Calculated properties

amorphous In-Ga-Zn oxide (In:Ga:Zn = 1:3:6), O atom (bonded to 1 In, 1 Ga and 2 Zn; 3.31 Å from the defect) at an O vacancy holding two H (charge +2; as one H on metal and a hydroxyl; the missing O was bonded to 4 Zn; nearest metals Zn at 1.8 Å, Zn at 2.1 Å, Zn at 2.7 Å, Zn at 2.9 Å and Ga at 3.5 Å); r2SCAN meta-GGA (remark: such values missed their lab check; a learned potential made the glass); quadrupole coupling C_Q of ¹⁷O: -3.60 MHz; field-gradient asymmetry η: 0.57
In-Ga-Zn oxide (amorphous, 1:1:4 metal atomic ratio), O atom (bonded to 1 In, 1 Ga and 1 Zn; to 1 In, 1 Ga and 2 Zn without the defect; 1.60 Å from the defect) at interstitial H (charge -1; as a hydroxyl; nearest metals Zn at 2.3 Å, Zn at 2.7 Å, Zn at 2.7 Å, Ga at 2.8 Å and In at 2.8 Å); r2SCAN meta-GGA (remark: such values missed their lab check; a learned potential made the glass; metals trap two of the electrons, and in HSE06 such forms are almost never as stable as charge +1; includes a lasting rearrangement of the glass); quadrupole coupling C_Q of ¹⁷O: 3.13 MHz; field-gradient asymmetry η: 0.44
amorphous Ga-Zn mixed oxide with a molar Ga-to-Zn ratio of 2:1, O atom (bonded to 3 Ga; 3.32 Å from the defect) at an O vacancy holding one H (charge -1; as H on metal; the missing O was bonded to 3 Ga; nearest metals Ga at 1.5 Å, Ga at 2.0 Å, Zn at 2.7 Å, Ga at 2.8 Å and Zn at 3.4 Å); HSE06 on r2SCAN geometries (remark: such values missed their lab check; a learned potential made the glass; metals trap two of the electrons); quadrupole coupling C_Q of ¹⁷O: 3.97 MHz
In-Ga-Zn oxide (amorphous, 1:3:2 metal atomic ratio), O atom (bonded to 2 Ga and 1 Zn; 3.78 Å from the defect) at interstitial H (charge -1; as H on metal; nearest metals Ga at 1.6 Å, Zn at 2.3 Å, Zn at 2.4 Å, Ga at 2.7 Å and Zn at 3.1 Å); HSE06 on r2SCAN geometries (remark: such values missed their lab check; a learned potential made the glass; usually not the lowest form at this charge); quadrupole coupling C_Q of ¹⁷O: 5.48 MHz
amorphous In-Ga-Zn oxide (In:Ga:Zn = 2:1:3), O atom (bonded to 3 In and 1 Zn; 3.17 Å from the defect) at an O vacancy (charge 0; the missing O was bonded to 1 In and 2 Zn; nearest metals Zn at 1.2 Å, In at 1.8 Å, Zn at 2.5 Å, Zn at 3.3 Å and Zn at 3.3 Å); r2SCAN meta-GGA (remark: such values missed their lab check; a learned potential made the glass); quadrupole coupling C_Q of ¹⁷O: -3.62 MHz; field-gradient asymmetry η: 0.47
amorphous In-Ga mixed oxide with a molar In-to-Ga ratio of 1:5, O atom (bonded to 1 In and 2 Ga; 3.75 Å from the defect) at an O vacancy holding one H (charge +1; as H on metal; the missing O was bonded to 1 In and 2 Ga; nearest metals Ga at 1.9 Å, Ga at 2.1 Å, In at 2.2 Å, Ga at 3.6 Å and Ga at 3.6 Å); LAK on r2SCAN geometries (remark: such values missed their lab check; a learned potential made the glass); quadrupole coupling C_Q of ¹⁷O: 3.56 MHz
amorphous In-Zn mixed oxide with a molar In-to-Zn ratio of 1:2, O atom (bonded to 2 In and 2 Zn at 2.00 to 2.22 Å) (the higher in coupling of 2 such), defect-free, quenched sample 7; HSE06 on r2SCAN geometries (remark: such values missed their lab check; a learned potential made the glass); quadrupole coupling C_Q of ¹⁷O: 2.77 MHz
amorphous In-Ga mixed oxide with a molar In-to-Ga ratio of 2:1, O atom (bonded to 2 In and 2 Ga; 3.44 Å from the defect) at interstitial H (charge -1; as a hydroxyl; nearest metals Ga at 2.6 Å, In at 2.7 Å, In at 2.7 Å, In at 2.8 Å and Ga at 3.0 Å); HSE06 on r2SCAN geometries (remark: such values missed their lab check; a learned potential made the glass; it may ionize in a larger cell; metals trap two of the electrons, and in HSE06 such forms are almost never as stable as charge +1); quadrupole coupling C_Q of ¹⁷O: 2.03 MHz
amorphous In-Ga-Zn oxide (In:Ga:Zn = 5:1:6), O atom (neighbours Ga at 1.85 Å (which has 4 O), Zn at 1.97 Å (4 O), Zn at 2.10 Å (4 O), In at 2.24 Å (6 O); 3.59 Å from the defect) at an O vacancy (charge 0; the missing O was bonded to 2 In and 2 Zn; nearest metals In at 1.8 Å, In at 1.9 Å, Zn at 2.0 Å, Zn at 2.6 Å and Ga at 3.7 Å); LAK on r2SCAN geometries (remark: such values missed their lab check; a learned potential made the glass); quadrupole coupling C_Q of ¹⁷O: -2.26 MHz; field-gradient asymmetry η: 0.38
In-Ga-Zn oxide (amorphous, 3:2:1 metal atomic ratio), O atom (bonded to 2 In, 1 Ga and 1 Zn at 1.88 to 2.62 Å), defect-free, quenched sample 4; r2SCAN meta-GGA (remark: such values missed their lab check; a learned potential made the glass); quadrupole coupling C_Q of ¹⁷O: 3.20 MHz; field-gradient asymmetry η: 0.78
amorphous In-Zn oxide (In:Zn = 5:1), O atom (bonded to 3 In and 1 Zn; 4.00 Å from the defect) at an O vacancy (charge +2; the missing O was bonded to 3 In; nearest metals In at 2.1 Å, In at 2.1 Å, In at 2.7 Å, Zn at 3.0 Å and In at 3.8 Å); LAK on r2SCAN geometries (remark: such values missed their lab check; a learned potential made the glass; the sign means little, as η is near 1); quadrupole coupling C_Q of ¹⁷O: 0.85 MHz
amorphous In-Ga-Zn oxide (In:Ga:Zn = 4:1:1), O atom (bonded to 3 In and 1 Zn; 2.96 Å from the defect) at interstitial H (charge +1; as a hydroxyl; nearest metals Zn at 2.3 Å, Ga at 2.5 Å, In at 2.6 Å, In at 3.4 Å and In at 3.4 Å); HSE06 on r2SCAN geometries (remark: such values missed their lab check; a learned potential made the glass; includes a lasting rearrangement of the glass); quadrupole coupling C_Q of ¹⁷O: 3.45 MHz
In-Ga-Zn oxide (amorphous, 2:3:1 metal atomic ratio), O atom (bonded to 2 In and 1 Ga; 3.11 Å from the defect) at an O vacancy holding one H (charge -1; as H on metal; the missing O was bonded to 1 In and 2 Ga; nearest metals In at 1.8 Å, Ga at 1.8 Å, Ga at 2.4 Å, Zn at 2.8 Å and In at 2.9 Å); HSE06 on r2SCAN geometries (remark: such values missed their lab check; a learned potential made the glass; metals trap two of the electrons, and in HSE06 such forms are almost never as stable as charge +1); quadrupole coupling C_Q of ¹⁷O: 5.32 MHz
amorphous form of InGaZnO4, O atom (bonded to 1 In and 2 Zn; 3.70 Å from the defect) at an O vacancy holding one H (charge -1; as H on metal; the missing O was bonded to 2 In, 1 Ga and 1 Zn; nearest metals In at 1.8 Å, Zn at 1.9 Å, Ga at 2.3 Å, In at 2.6 Å and Zn at 3.0 Å); r2SCAN meta-GGA (remark: such values missed their lab check; a learned potential made the glass; it may ionize in a larger cell; metals trap two of the electrons, and in HSE06 such forms are almost never as stable as charge +1); quadrupole coupling C_Q of ¹⁷O: 2.65 MHz; field-gradient asymmetry η: 0.59
amorphous Ga-Zn oxide (Ga:Zn = 1:1), O atom (bonded to 2 Ga and 1 Zn at 1.87 to 2.02 Å), defect-free, quenched sample 6; r2SCAN meta-GGA (remark: such values missed their lab check; a learned potential made the glass); quadrupole coupling C_Q of ¹⁷O: 5.58 MHz; field-gradient asymmetry η: 0.36
amorphous Ga-Zn mixed oxide with a molar Ga-to-Zn ratio of 5:1, O atom (bonded to 3 Ga; 3.27 Å from the defect) at an O vacancy holding one H (charge +1; as H on metal; the missing O was bonded to 3 Ga; nearest metals Ga at 1.6 Å, Ga at 1.9 Å, Ga at 3.0 Å, Ga at 3.2 Å and Ga at 3.6 Å); HSE06 on r2SCAN geometries (remark: such values missed their lab check; a learned potential made the glass; includes a lasting rearrangement of the glass); quadrupole coupling C_Q of ¹⁷O: 5.43 MHz
amorphous In-Ga-Zn oxide (In:Ga:Zn = 3:1:1), O atom (bonded to 1 In, 1 Ga and 1 Zn at 1.82 to 2.17 Å), defect-free, quenched sample 6; HSE06 on r2SCAN geometries (remark: such values missed their lab check; a learned potential made the glass); quadrupole coupling C_Q of ¹⁷O: 4.93 MHz
In-Ga-Zn oxide (amorphous, 5:1:3 metal atomic ratio), O atom (bonded to 3 In and 1 Zn; 3.52 Å from the defect) at two interstitial H from a split H2 (charge 0; as one H on metal and a hydroxyl; the metals nearest to either H are Zn at 1.7 Å, Zn at 2.0 Å, In at 2.5 Å, In at 2.6 Å and In at 2.6 Å); HSE06 on r2SCAN geometries (remark: such values missed their lab check; a learned potential made the glass; the sign means little, as η is near 1); quadrupole coupling C_Q of ¹⁷O: -1.69 MHz
amorphous In-Ga mixed oxide with a molar In-to-Ga ratio of 1:2, O atom (bonded to 2 Ga; 2.85 Å from the defect) at interstitial H (charge -1; as H on metal; nearest metals Ga at 1.5 Å, In at 2.7 Å, Ga at 2.8 Å, Ga at 3.5 Å and Ga at 3.6 Å); HSE06 on r2SCAN geometries (remark: such values missed their lab check; a learned potential made the glass; usually not the lowest form at this charge; includes a lasting rearrangement of the glass; the sign means little, as η is near 1); quadrupole coupling C_Q of ¹⁷O: 5.17 MHz
amorphous Ga-Zn mixed oxide with a molar Ga-to-Zn ratio of 1:2, O atom (bonded to 2 Ga and 1 Zn; 2.92 Å from the defect) at an O vacancy (charge +2; the missing O was bonded to 3 Zn; nearest metals Zn at 2.1 Å, Zn at 2.7 Å, Zn at 2.7 Å, Ga at 3.2 Å and Zn at 3.3 Å); HSE06 on r2SCAN geometries (remark: such values missed their lab check; a learned potential made the glass; includes a lasting rearrangement of the glass); quadrupole coupling C_Q of ¹⁷O: 4.90 MHz
amorphous In-Zn mixed oxide with a molar In-to-Zn ratio of 1:1, O atom (bonded to 2 In and 1 Zn; 3.52 Å from the defect) at an O vacancy holding one H (charge +1; as H on metal; the missing O was bonded to 3 In; nearest metals In at 1.9 Å, In at 2.3 Å, In at 2.6 Å, Zn at 3.3 Å and Zn at 3.3 Å); HSE06 on r2SCAN geometries (remark: such values missed their lab check; a learned potential made the glass; includes a lasting rearrangement of the glass); quadrupole coupling C_Q of ¹⁷O: 5.50 MHz
amorphous In-Zn mixed oxide with a molar In-to-Zn ratio of 1:3, O atom (bonded to 4 Zn; 3.00 Å from the defect) at interstitial H (charge -1; as H on metal; nearest metals Zn at 1.6 Å, Zn at 2.4 Å, Zn at 2.4 Å, Zn at 2.7 Å and Zn at 3.2 Å); HSE06 on r2SCAN geometries (remark: such values missed their lab check; a learned potential made the glass; usually not the lowest form at this charge; includes a lasting rearrangement of the glass); quadrupole coupling C_Q of ¹⁷O: -1.25 MHz
amorphous form of In2O3, O atom (bonded to 3 In; 3.38 Å from the defect) at interstitial H (charge +1; as a hydroxyl; nearest metals In at 2.6 Å, In at 2.7 Å, In at 2.8 Å, In at 2.9 Å and In at 2.9 Å); HSE06 on r2SCAN geometries (remark: such values missed their lab check; a learned potential made the glass); quadrupole coupling C_Q of ¹⁷O: 4.69 MHz
amorphous In-Ga mixed oxide with a molar In-to-Ga ratio of 1:1, O atom (bonded to 1 In and 2 Ga; to 1 In and 3 Ga without the defect; 2.14 Å from the defect) at an O vacancy holding two H (charge +2; as one H on metal and a hydroxyl; the missing O was bonded to 2 In and 2 Ga; nearest metals Ga at 2.0 Å, In at 2.3 Å, Ga at 2.3 Å, In at 3.0 Å and In at 3.3 Å); r2SCAN meta-GGA (remark: such values missed their lab check; a learned potential made the glass); quadrupole coupling C_Q of ¹⁷O: 4.13 MHz; field-gradient asymmetry η: 0.49
amorphous In-Ga-Zn oxide (In:Ga:Zn = 1:2:1), O atom (bonded to 1 Ga and 2 Zn at 1.84 to 1.96 Å), defect-free, quenched sample 8; HSE06 on r2SCAN geometries (remark: such values missed their lab check; a learned potential made the glass); quadrupole coupling C_Q of ¹⁷O: 4.87 MHz
In-Ga-Zn oxide (amorphous, 10:1:1 metal atomic ratio), O atom (bonded to 4 In; 3.03 Å from the defect) at an O vacancy with one H 2.7 Å away (charge -1; as H on metal; the missing O was bonded to 3 In; the metals nearest to the vacant site are Ga at 1.6 Å, In at 2.1 Å, In at 2.1 Å, In at 2.2 Å and In at 3.9 Å); r2SCAN meta-GGA (remark: such values missed their lab check; a learned potential made the glass; it may ionize in a larger cell; metals trap two of the electrons, and in HSE06 such forms are almost never as stable as charge +1); quadrupole coupling C_Q of ¹⁷O: 2.81 MHz; field-gradient asymmetry η: 0.79
amorphous In-Zn oxide (In:Zn = 2:1), O atom (bonded to 2 In and 1 Zn; 2.55 Å from the defect) at an O vacancy holding two H (charge 0; as two H on metals; the missing O was bonded to 3 In and 1 Zn; nearest metals In at 2.0 Å, In at 2.1 Å, In at 2.4 Å, Zn at 2.7 Å and In at 3.3 Å); r2SCAN meta-GGA (remark: such values missed their lab check; a learned potential made the glass); quadrupole coupling C_Q of ¹⁷O: 5.26 MHz; field-gradient asymmetry η: 0.18
In-Ga-Zn oxide (amorphous, 1:1:2 metal atomic ratio), O atom (bonded to 2 In, 1 Ga and 1 Zn; 2.63 Å from the defect) at an O vacancy holding two H (charge +2; as one H on metal and a hydroxyl; the missing O was bonded to 1 In, 1 Ga and 2 Zn; nearest metals Zn at 2.0 Å, Zn at 2.0 Å, In at 2.2 Å, Ga at 2.4 Å and Zn at 3.4 Å); HSE06 on r2SCAN geometries (remark: such values missed their lab check; a learned potential made the glass); quadrupole coupling C_Q of ¹⁷O: 2.17 MHz
In-Ga-Zn oxide (amorphous, 1:4:1 metal atomic ratio), O atom (bonded to 1 In and 2 Ga at 1.81 to 2.08 Å), defect-free, quenched sample 5; r2SCAN meta-GGA (remark: such values missed their lab check; a learned potential made the glass); quadrupole coupling C_Q of ¹⁷O: 5.15 MHz; field-gradient asymmetry η: 0.23
amorphous In-Ga-Zn oxide (In:Ga:Zn = 2:1:2), O atom (bonded to 1 In, 1 Ga and 1 Zn; 3.30 Å from the defect) at interstitial H (charge +1; as a hydroxyl; nearest metals In at 2.6 Å, Zn at 2.7 Å, In at 2.7 Å, Ga at 2.7 Å and In at 3.0 Å); r2SCAN meta-GGA (remark: such values missed their lab check; a learned potential made the glass); quadrupole coupling C_Q of ¹⁷O: 5.40 MHz; field-gradient asymmetry η: 0.80
In-Ga-Zn oxide (amorphous, 3:1:2 metal atomic ratio), O atom (bonded to 4 In; 2.55 Å from the defect) at an O vacancy (charge +2; the missing O was bonded to 2 In, 1 Ga and 1 Zn; nearest metals In at 1.9 Å, Ga at 2.0 Å, In at 2.6 Å, In at 2.9 Å and Zn at 3.2 Å); LAK on r2SCAN geometries (remark: such values missed their lab check; a learned potential made the glass; includes a lasting rearrangement of the glass; the sign means little, as η is near 1); quadrupole coupling C_Q of ¹⁷O: -2.57 MHz
amorphous form of Ga2O3, O atom (bonded to 3 Ga; 3.88 Å from the defect) at interstitial H (charge -1; as a hydroxyl; nearest metals Ga at 2.5 Å, Ga at 2.6 Å, Ga at 2.9 Å, Ga at 3.2 Å and Ga at 3.2 Å); r2SCAN meta-GGA (remark: such values missed their lab check; a learned potential made the glass; it may ionize in a larger cell; metals trap two of the electrons); quadrupole coupling C_Q of ¹⁷O: 3.80 MHz; field-gradient asymmetry η: 0.57